Computed values

The (21$\bar{3}$0) facet of Ni$_2$Ge (dinickel germanide) (P6$_3$/mmc) (spin-paired calculation) was studied in r²SCAN, where its surface formation energy equals 1.57 J m⁻².